First-principles data

Formula & Space group & Case & Theory & Remark & Result \\
\hline
Ge & Fd-3m & ordered alloy with Ti on 1 of 16 Ge sites, neutral Ge15Ti cell of symmetry F-43m, in tension along [111], other stresses relaxed & r2SCAN meta-GGA & on a k-mesh that may miss the band edges & calculated E_LUMO − E_HOMO at tensile strain ε = 0% (0 in case of carrier doping by the impurity) 0.43 eV; calculated E_LUMO − E_HOMO at tensile strain ε = 1% (0 in case of carrier doping by the impurity) 0.40 eV; calculated E_LUMO − E_HOMO at tensile strain ε = 2.5% (0 in case of carrier doping by the impurity) 0.36 eV; calculated E_LUMO − E_HOMO at tensile strain ε = 5% (0 in case of carrier doping by the impurity) 0.10 eV; calculated E_LUMO − E_HOMO at tensile strain ε = 7.5% (0 in case of carrier doping by the impurity) 0.00 eV; calculated E_LUMO − E_HOMO at tensile strain ε = 10% (0 in case of carrier doping by the impurity) 0.00 eV \\
Σ25 (430)[001] symmetric tilt grain boundary in diamond-cubic Si & - & - & r2SCAN meta-GGA & from thin grains and few k-points, so it can be tenths of an eV off; may depend on the cell's size & calculated forbidden gap 0.72 eV \\
AlN & P63mc & ordered alloy with Sc on 1 of 6 Al sites, wurtzite structure, neutral Al5ScN6 cell of symmetry P31m, in tension along [0001], other stresses relaxed & HSE06 on r2SCAN geometries & on a coarse k-mesh that may miss the band edges & HOMO–LUMO gap at the maximum r2SCAN stress (zero if the dopant introduces carriers) 4.03 eV \\
C & Fd-3m & under a constant hydrostatic tension of 2 GPa, in tension along [100], other stresses relaxed, stress and strain counted from the hydrostatic state & HSE06 on r2SCAN geometries & on a coarse k-mesh that may miss the band edges & energy gap Eg at the strain of maximum r2SCAN stress 0.91 eV \\